Formula, Space group, Case, Theory, Remark, Result
platinum silicide (PtSi), Pnma, -, PBEsol on rescaled r2SCAN geometries, not checked against measurements, area-normalized bulk ballistic conductance G_bal/A along [100] at 300 K 0.450 ×10¹⁵ S/m²
gaseous GeCl2I, -, name: dichloroiodogermyl radical, r2SCAN-D4//ωB97X-D3(BJ), not checked against measurements, IP_vert 9.05 eV; IP_ad 8.23 eV; adiabatic electron affinity EA_ad 3.69 eV
gas-phase reaction Zr(tBu)4 → ZrH(tBu)3 + Me2C=CH2, -, -, PBE0-D3(BJ), not checked against measurements, "enthalpy of activation, ΔH‡, at T = 298 K for one step 144.4 kJ mol⁻¹; entropy of activation at 298 K and 1 bar (one step) -5 J/(mol K)"
gas-phase reaction InH2(NEt2) → InH2(NHEt) + C2H4, -, -, transition-state theory on r2SCAN-D4//PBE0-D3(BJ), not checked against measurements, log10 k∞ (s⁻¹) at 200 °C -14.8; log10 k∞ (s⁻¹) at 300 °C -9.9; log10 k∞ (s⁻¹) at 400 °C -6.4
a-InGaZnO4, -, "In atom (neighbours O at 2.02, 2.05, 2.12 and 2.22 Å; nearest metal Zn at 3.28 Å; 3.05 Å from the defect) at an O vacancy (charge +2; the missing O was bonded to 3 In and 1 Ga; nearest metals In at 2.1 Å, Ga at 2.3 Å, In at 2.5 Å, In at 3.0 Å and Ga at 3.3 Å)", LAK on r2SCAN geometries, "such values missed their lab check, which had only other elements; a learned potential made the glass; includes a lasting rearrangement of the glass", ¹¹⁵In quadrupolar coupling constant C_Q -238 MHz; EFG asymmetry parameter η 0.53
the gas-phase reaction PtF3 → PtF2 + F, -, -, rev-vdW-DF2//PBE0-D3(BJ), not checked against measurements; spin-orbit coupling is treated only roughly, reaction enthalpy at 298 K 262.1 kJ mol⁻¹
an N dangling bond (backed by two Si and one Ga) near the interface of Si3N4 on the polar faces of GaN, -, "1.5 Å into the amorphous Si3N4 from interface 1, the Ga face, (0001), of GaN against Si3N4, total charge 0, reaction: N-H + H′2 → N-H′ + HH′", r2SCAN+rVV10, one path at one site in one model; not checked against measurements, ΔE‡ (forward) 1.45 eV; reverse reaction barrier 1.45 eV; ΔE = E_final − E_initial 0.00 eV
OH-terminated amorphous Al2O3 (7.2 OH nm⁻²), -, "reaction O-H* + SiH2Cl2 → O-SiH2Cl* + HCl, 1.11 nm² cell, gas at 10 Pa", transition-state theory on HSE06-D3(BJ)//r2SCAN+rVV10, r2SCAN+rVV10 missed its lab check on sticking probabilities; includes a surface proton's move; one patch of a glass that a learned potential made; other bonds change too; the saddle covers only part of the step; the slab has a lower form, "Arrhenius Ea of the reaction from the adsorbed state at 250 °C 0.19 eV; log10 k_fwd (k_fwd in s⁻¹, adsorbed reactant) at 250 °C 10.9"